First-principles data

compound  system  theory  remark  result
amorphous Si0.449C0.551:H (31 at.% H, 2.325 g/cc)  -  r2SCAN+rVV10  a learned potential made the glass; this method failed its lab check; its conductivities tend to be low  κ_AF(100 K) 0.397 W m⁻¹ K⁻¹; κ_AF(150 K) 0.622 W m⁻¹ K⁻¹; κ_AF(200 K) 0.786 W m⁻¹ K⁻¹; κ_AF(250 K) 0.905 W m⁻¹ K⁻¹; κ_AF(400 K) 1.11 W m⁻¹ K⁻¹; κ_AF(500 K) 1.17 W m⁻¹ K⁻¹
amorphous Se-Ge-Sn (26 at.% Ge and 5 at.% Sn, balance Se)  -  r2SCAN+rVV10  a learned potential made the glass  mass per unit volume 4.33 g/cm^3
amorphous Co-B-C (19 at.% B and 7 at.% C, balance Co)  -  r²SCAN  a learned potential made the glass  harmonic c_V at 500 K 0.501 J/(g K); harmonic c_V at 600 K 0.512 J/(g K)
amorphous Ga2O3  Si substitutional on Ga, site-to-site average  HSE  this method failed its lab check; a learned potential made the glass; only 3 of 6 sites gave a value; often metastable  (1+/1-) charge transition level above the VBM 4.53 eV; (1+/1-) charge transition level below the CBM -0.79 eV
amorphous hafnium lead silicon oxide (Hf0.83Pb0.12Si0.05O1.88)  -  r2SCAN+rVV10  a learned potential made the glass  harmonic c_V at 100 K 0.120 J/(g K); harmonic c_V at 150 K 0.173 J/(g K); harmonic c_V at 200 K 0.214 J/(g K); harmonic c_V at 250 K 0.245 J/(g K); harmonic c_V at 300 K 0.268 J/(g K); harmonic c_V at 400 K 0.298 J/(g K)
amorphous Si84Al10B6 oxide  -  r2SCAN+rVV10  a learned potential made the glass  mass per unit volume 2.24 g/cm^3
amorphous Al2HfO5  Ir substitutional on Al, site-averaged, E_F at VBM, μ from fcc Ir and fcc Al  r²SCAN  the same calculation in HSE06 failed its lab check; a learned potential made the glass  formation energy of the defect with charge +2 6.03 eV; formation energy of the defect with charge +1 6.73 eV; formation energy of the defect with charge 0 8.19 eV; formation energy of the defect with charge -1 10.73 eV; formation energy of the defect with charge -2 13.68 eV
amorphous Zr65N35  -  r²SCAN  a learned potential made the glass; some cells are partly ordered; not converged  thermopower at 300 K -0.8 μV/K